Pb3Y8Bi5Te24 (No. 8), (001) face; r²SCAN+rVV10; surface energy per unit area 0.14 J/m^2
Ta3GaSi5 (No. 5), (20-1) face; DFT (r2SCAN); surface energy per unit area 2.08 J/m^2
KPb14RuO16 (No. 99), (110) face; r²SCAN+rVV10; surface energy per unit area 0.83 J/m^2
NaNbS6 (No. 9), (001) face; r²SCAN+rVV10 (remark: perhaps lowered by a distortion); surface energy per unit area 0.27 J/m^2
Cu6Se3S (No. 35), (112) face; DFT (r2SCAN); surface energy per unit area 0.44 J/m^2
Y3PdCu (No. 146), (2-1-16) face; DFT (r2SCAN); surface energy per unit area 1.10 J/m^2
Zn2GaPN4 (No. 6), (010) face; DFT (r2SCAN); surface energy per unit area 2.23 J/m^2
tetragonal YC2 (I4/mmm), (110) surface; r²SCAN+rVV10; surface energy per unit area 0.96 J/m^2
NaB13C2 (No. 74), (010) face; DFT (r2SCAN); surface energy per unit area 2.39 J/m^2
TaMo7Ge4Si12 (No. 123), (001) face; DFT (r2SCAN); surface energy per unit area 1.44 J/m^2
TiZn16Sn7Si8As32 (P-4), (110) surface; DFT (r2SCAN); surface energy per unit area 0.71 J/m^2
MnNi3Al4 (P4/mmm), (104) surface; DFT (r2SCAN); surface energy per unit area 1.70 J/m^2
MoTc2B (No. 63), (011) face; DFT (r2SCAN); surface energy per unit area 3.28 J/m^2
Rb17CuC18O18N18 (No. 5), (100) face; DFT (r2SCAN); surface energy per unit area 0.44 J/m^2
KNbSe2 (No. 194), (0001) face; r²SCAN+rVV10; surface energy per unit area 0.63 J/m^2
Hf3Pt3GaSn2 (Imm2), (100) surface; DFT (r2SCAN); surface energy per unit area 1.84 J/m^2
CsRb3Cd4Cl12 (No. 6), (101) face; r²SCAN+rVV10; surface energy per unit area 0.33 J/m^2
HfTa3Co2 (No. 42), (010) face, spin-unpolarized; DFT (r2SCAN); surface energy per unit area 2.72 J/m^2
Ca2AuSb (No. 225), (111) face; DFT (r2SCAN) (remark: may be polar); surface energy per unit area 0.68 J/m^2
Ca4Zn2As2Te3 (P-3m1), (01-14) surface; r²SCAN+rVV10; surface energy per unit area 0.57 J/m^2
Ta4NbWRe4 (No. 139), (103) face; DFT (r2SCAN); surface energy per unit area 3.66 J/m^2
Ca2LaYGa2O8 (No. 26), (010) face; DFT (r2SCAN); surface energy per unit area 1.06 J/m^2
irarsite (IrAsS) (P213), (201) surface; r²SCAN+rVV10; surface energy per unit area 2.13 J/m^2
SrYMgTaO6 (No. 4), (001) face; DFT (r2SCAN); surface energy per unit area 1.35 J/m^2